formula, symmetry, case, functional, ⁶⁹Ga quadrupole coupling constant [MHz], N↑ − N↓ in the atom's Voronoi cell [electrons]
wurtzite GaN, "P63mc, #186", "interstitial W, charge +2, spin 1, about Cs symmetry, nucleus: Ga with 3 N at 1.87 to 2.09 Å, 1 W at 2.38 Å and 5 Ga at 2.45 to 2.72 Å, part of the defect, 2.38 Å from the atom with the most spin", PBEsol on HSE06 geometries, -61.8, 0.033